DFT results

polar o-ZrO2 co-doped on the cation sublattice with Y (6.25%) and Ta (6.25%), zero stress, single Zr28Y2Ta2O64 SQS, homogeneous polarization switching via the tetragonal phase / r²SCAN (remark: not checked against measurements) / switching barrier: 36.3 meV per formula unit / energy of the reversed state relative to the start, with the dopants left in place: -3.6 meV per formula unit / spontaneous polarization (half the charge switched along c): 50.8 μC/cm²
wurtzite-structure Al0.75Sc0.25N with 8.33% of its cation sites occupied by B, film orientation (0001), biaxial strain -2%, one Al32Sc12B4N48 SQS, switching path: uniform, via layered hexagonal / PBEsol (remark: not checked against measurements) / switching barrier: 260.5 meV per formula unit / energy of the reversed state relative to the start, with the dopants left in place: -11.8 meV per formula unit
polar orthorhombic (Pca21) ZrO2 with La on 6.25% of the cation sites, Ge on 3.12% of the cation sites and compensating vacancies on 1.56% of the O sites, stress-free, one quasi-random Zr29La2GeO63 cell, uniform polarization reversal with oxygen crossing the cation planes, through Pbcm / r2SCAN+rVV10 (remark: not checked against measurements) / switching barrier: 126.7 meV per formula unit / energy of the reversed state relative to the start, with the dopants left in place: 13.6 meV per formula unit / spontaneous polarization (half the charge switched along c): 73.0 μC/cm²
wurtzite AlN with substitutional Ti (4.17% of cations) and substitutional C (4.17% of anions), cell relaxed to zero stress, single Al46Ti2C2N46 SQS, lowest-energy polarization inversion path found with no imposed uniformity, 48 f.u. / r²SCAN (remark: not checked against measurements) / switching barrier: 87.2 meV per formula unit
wurtzite AlN:Zr with 6.25% cation-site substitution and 2.08% of cation sites vacant for charge compensation, cell relaxed to zero stress, single Al44Zr3N48 SQS, lowest-energy polarization inversion path found with no imposed uniformity, 48 f.u. / r2SCAN+rVV10 (remark: not checked against measurements) / switching barrier: 79.6 meV per formula unit
polar o-HfO2 with 6.25% of the cations replaced by Ce, (111)-oriented film at +2% epitaxial strain, biaxial, one Hf30Ce2O64 special quasirandom structure, uniform switching through the t-phase / PBEsol (remark: not checked against measurements) / switching barrier: 48.7 meV per formula unit / energy of the reversed state relative to the start, with the dopants left in place: -2.7 meV per formula unit / spontaneous polarization (half the charge switched along c): 46.6 μC/cm²
nickel-doped Hf0.5Zr0.5O2 in the polar Pca2_1 phase, Ni on 9.38% of cation sites with compensating V_O on 4.69% of O sites, zero stress, single Zr15Hf14Ni3O61 SQS, homogeneous polarization switching via the tetragonal phase / HSE06 on r2SCAN+rVV10 geometries (remark: not checked against measurements) / switching barrier: 29.6 meV per formula unit
wurtzite-structure GaN containing 25 at.% magnesium and 12.5 at.% tantalum relative to total cations, zero pressure, single Ga30Mg12Ta6N48 SQS realization, uniform (no nucleation or domain walls) switching through the layered hexagonal structure / HSE06 on r2SCAN+rVV10 geometries (remark: not checked against measurements) / switching barrier: 218.2 meV per formula unit
wurtzite Al0.75Sc0.25N with substitutional Mg (4.17% of cations) and substitutional O (4.17% of anions), zero pressure, single Al34Sc12Mg2N46O2 SQS realization, uniform (no nucleation or domain walls) switching through the layered hexagonal structure / LDA (remark: not checked against measurements) / switching barrier: 75.8 meV per formula unit / energy of the reversed state relative to the start, with the dopants left in place: 9.2 meV per formula unit
polar orthorhombic Hf0.5Zr0.5O2 (space group Pca2₁), (111) film under -3% biaxial strain, one quasirandom Hf16Zr16O64 supercell, lowest of the unconstrained polarization-reversal paths found, 32 f.u. reversed / LDA (remark: not checked against measurements; the path passes a structure below both polar states) / switching barrier: 20.0 meV per formula unit
polar orthorhombic (Pca21) Hf0.5Zr0.5O2 with Be on 6.25% of the cation sites and compensating vacancies on 3.12% of the O sites, stress-free, one quasi-random Hf15Zr15Be2O62 cell, lowest unconstrained path found for polarization reversal in 32 formula units / HSE06 on r2SCAN+rVV10 geometries (remark: not checked against measurements; the saddle is unconfirmed; may be too low) / switching barrier: 98.2 meV per formula unit
wurtzite-structure Al0.67Sc0.33N with 8.33% of its cation sites occupied by La, film orientation (0001), biaxial strain -3%, one Al28Sc16La4N48 SQS, switching path: uniform, via layered hexagonal / PBEsol (remark: not checked against measurements) / switching barrier: 432.7 meV per formula unit / energy of the reversed state relative to the start, with the dopants left in place: 11.6 meV per formula unit / spontaneous polarization (half the charge switched along c): 120.9 μC/cm²
polar o-ZrO2 with 6.25% of the cations replaced by Ge, (001) thin film, in-plane biaxial strain -2%, one Zr30Ge2O64 quasirandom supercell, homogeneous ferroelectric switching along the Pbcm path in which O²⁻ penetrates the cation planes / r2SCAN+rVV10 (remark: not checked against measurements) / switching barrier: 120.1 meV per formula unit / energy of the reversed state relative to the start, with the dopants left in place: 0.3 meV per formula unit / spontaneous polarization (half the charge switched along c): 73.9 μC/cm²
polar orthorhombic (Pca21) Hf0.5Zr0.5O2 with Sc on 6.25% of the cation sites, compensating vacancies on 1.56% of the O sites and uncompensated vacancies on 1.56% of the O sites, stress-free, one quasi-random Hf15Zr15Sc2O62 cell, lowest unconstrained path found for polarization reversal in 32 formula units / r2SCAN+rVV10 (remark: not checked against measurements; its saddle is one of uniform reversal; a path that begins at a vacancy wasn't tried) / switching barrier: 36.2 meV per formula unit
wurtzite AlN, (0001) film at -2% biaxial strain, lowest unconstrained path found for polarization reversal in 48 formula units / r2SCAN+rVV10 (remark: not checked against measurements) / switching barrier: 106.1 meV per formula unit
polar orthorhombic (Pca21) ZrO2 with In on 12.5% of the cation sites and compensating vacancies on 3.12% of the O sites, stress-free, one quasi-random Zr28In4O62 cell, uniform polarization reversal with oxygen crossing the cation planes, through Pbcm / PBEsol (remark: not checked against measurements) / switching barrier: 131.0 meV per formula unit / energy of the reversed state relative to the start, with the dopants left in place: 6.0 meV per formula unit / spontaneous polarization (half the charge switched along c): 68.5 μC/cm²
scandium-doped Hf0.5Zr0.5O2 in the polar Pca2_1 phase, Sc on 6.25% of cation sites with compensating V_O on 1.56% of O sites, (001) film under +2% biaxial strain, one quasirandom Hf15Zr15Sc2O63 supercell, lowest of the unconstrained polarization-reversal paths found, 32 f.u. reversed / PBEsol (remark: not checked against measurements; the path passes a structure below both polar states) / switching barrier: 12.8 meV per formula unit
antimony-doped Hf0.5Zr0.5O2 in the polar Pca2_1 phase, Sb on 12.5% of cation sites with compensating V_O on 3.12% of O sites, cell relaxed to zero stress, single Hf14Zr14Sb4O62 SQS, lowest-energy polarization inversion path found with no imposed uniformity, 32 f.u. / PBEsol (remark: not checked against measurements) / switching barrier: 31.3 meV per formula unit
polar orthorhombic (Pca21) Hf0.5Zr0.5O2 with Ce on 6.25% of the cation sites, (001) film at +2% biaxial strain, one quasi-random Hf15Zr15Ce2O64 cell, uniform polarization reversal with the polar and spacer layers swapping roles / PBEsol (remark: not checked against measurements) / switching barrier: 15.2 meV per formula unit / energy of the reversed state relative to the start, with the dopants left in place: -0.2 meV per formula unit / spontaneous polarization (half the charge switched along c): 44.3 μC/cm²
scandium-doped ZrO2 in the polar Pca2_1 phase, Sc on 6.25% of cation sites with compensating V_O on 1.56% of O sites, (111) thin film, in-plane biaxial strain +2%, one Zr30Sc2O63 quasirandom supercell, homogeneous ferroelectric switching along the Pbcm path in which O²⁻ penetrates the cation planes / r²SCAN (remark: not checked against measurements) / switching barrier: 156.5 meV per formula unit / energy of the reversed state relative to the start, with the dopants left in place: -3.1 meV per formula unit / spontaneous polarization (half the charge switched along c): 72.0 μC/cm²
polar o-ZrO2 with 12.5% of the cations replaced by Y, placed by filling adjacent cation planes normal to its b axis in turn, and 3.12% of the O sites vacant for compensation, Zr28Y4O62 cell at zero stress, most favorable ferroelectric switching path found without constraints in 32 formula units / r2SCAN+rVV10 (remark: not checked against measurements; the polar phase is strongly distorted) / switching barrier: 5.1 meV per formula unit
wurtzite-structure AlN containing 16.7 at.% zinc and 16.7 at.% titanium relative to total cations, zero pressure, single Al32Zn8Ti8N48 SQS realization, uniform (no nucleation or domain walls) switching through the layered hexagonal structure / r²SCAN (remark: not checked against measurements) / switching barrier: 164.4 meV per formula unit / energy of the reversed state relative to the start, with the dopants left in place: -2.2 meV per formula unit / spontaneous polarization (half the charge switched along c): 128.6 μC/cm²
aluminum-doped ZrO2 in the polar Pca2_1 phase, Al on 6.25% of cation sites with compensating V_O on 1.56% of O sites, (111)-oriented film at 0% epitaxial strain, biaxial, one Zr30Al2O63 special quasirandom structure, uniform switching in which polar layers become spacers and vice versa / PBEsol (remark: not checked against measurements) / switching barrier: 28.1 meV per formula unit / energy of the reversed state relative to the start, with the dopants left in place: 21.5 meV per formula unit / spontaneous polarization (half the charge switched along c): 41.0 μC/cm²
polar orthorhombic HfO2 (space group Pca2₁), (011)-oriented layer strained biaxially by -1%, whole-crystal polarization flip where former spacer layers turn polar and former polar layers turn into spacers / HSE06 on r2SCAN+rVV10 geometries (remark: not checked against measurements) / switching barrier: 75.0 meV per formula unit
polar orthorhombic (Pca21) Hf0.5Zr0.5O2 with Mn on 3.12% of the cation sites and compensating vacancies on 1.56% of the O sites, stress-free, one quasi-random Zr16Hf15MnO63 cell, uniform polarization reversal with oxygen crossing the cation planes, through Pbcm / r2SCAN+rVV10 (remark: not checked against measurements) / switching barrier: 144.5 meV per formula unit / energy of the reversed state relative to the start, with the dopants left in place: 0.7 meV per formula unit / spontaneous polarization (half the charge switched along c): 65.8 μC/cm²
wurtzite-structure Al0.67Sc0.33N containing 2.08 at.% magnesium and 2.08 at.% titanium relative to total cations, cell relaxed to zero stress, single Al30Sc16TiMgN48 SQS, lowest-energy polarization inversion path found with no imposed uniformity, 48 f.u. / r2SCAN+rVV10 (remark: not checked against measurements) / switching barrier: 58.4 meV per formula unit
wurtzite-structure AlN with 8.33% of its cation sites occupied by In, (0001) film under 0% biaxial strain, one quasirandom Al44In4N48 supercell, lowest of the unconstrained polarization-reversal paths found, 48 f.u. reversed / r²SCAN (remark: not checked against measurements) / switching barrier: 89.3 meV per formula unit
polar o-ZrO2 co-doped on the cation sublattice with Y (6.25%) and Ta (6.25%), (001)-oriented film at -2% epitaxial strain, biaxial, one Zr28Y2Ta2O64 special quasirandom structure, uniform switching through the t-phase / LDA (remark: not checked against measurements) / switching barrier: 31.4 meV per formula unit / energy of the reversed state relative to the start, with the dopants left in place: -3.7 meV per formula unit / spontaneous polarization (half the charge switched along c): 60.8 μC/cm²
wurtzite-structure GaN with 16.7% of its cation sites occupied by Lu, (0001) film under +1% biaxial strain, one quasirandom Ga40Lu8N48 supercell, lowest of the unconstrained polarization-reversal paths found, 48 f.u. reversed / PBEsol (remark: not checked against measurements) / switching barrier: 89.4 meV per formula unit
polar orthorhombic (space group No. 29) HfO2 co-substituted with Gd (3.12% of cation sites) and Sc (3.12% of cation sites) plus compensating O-site vacancies (1.56% of O sites), at zero stress, one Hf30GdScO63 SQS realization, spatially uniform switching, roles of polar and spacer layers exchanged / r²SCAN (remark: not checked against measurements; another path to the same state is lower) / switching barrier: 72.3 meV per formula unit
Gd- and F-doped o-Hf0.5Zr0.5O2 (Pca2₁), Gd on 6.25% of cation sites and F on 3.12% of anion sites, cell relaxed to zero stress, single Hf15Zr15Gd2O62F2 SQS, lowest-energy polarization inversion path found with no imposed uniformity, 32 f.u. / HSE06 on r2SCAN+rVV10 geometries (remark: not checked against measurements) / switching barrier: 57.4 meV per formula unit
polar o-phase ZrO2 with Ge replacing 12.5% of the cations plane by plane, in adjacent cation planes normal to its a axis, polar–spacer layer exchange pathway, uniform ferroelectric switching in a Zr28Ge4O64 supercell at zero stress / r²SCAN (remark: not checked against measurements) / switching barrier: 25.3 meV per formula unit / energy of the reversed state relative to the start, with the dopants left in place: 1.1 meV per formula unit / spontaneous polarization (half the charge switched along c): 35.0 μC/cm²